Computed values

PBEsol run on manganese(II) nitride (I4/mmm), [001] axis strained uniaxially by +1.5% (remark: not the ground state) finished: mean transverse strain = -0.420 %
PBEsol run on AlB4Sb3As2 (R3m), [11-20] axis strained uniaxially by +2.25% (remark: doubtful: the cells may differ in a second way, such as a distortion that only some of them made, so their differences needn't come from the stated change) finished: mean transverse strain = -0.442 %
r2SCAN run on TaRh2Al (P4/mmm), [110] axis strained uniaxially by -1% finished: mean transverse strain = 0.341 %
r2SCAN run on NbIr (P4/mmm), [001] axis strained uniaxially by +2% finished: mean transverse strain = -0.662 %
PBEsol run on copper iron sulfide (I-4), [001] axis strained uniaxially by +3% finished: mean transverse strain = -1.276 %
r2SCAN run on Ta2Nb2MoP5 (P-6m2), -0.75% uniaxial strain along [11-20] finished: mean transverse strain = 0.185 %
r2SCAN run on FeNi9Cu2 (P4/mmm), [001] axis strained uniaxially by +1.2% finished: mean transverse strain = -0.479 %
r2SCAN run on HfCo4Ge6 (I-42m), [110] axis strained uniaxially by +1% finished: mean transverse strain = -0.388 %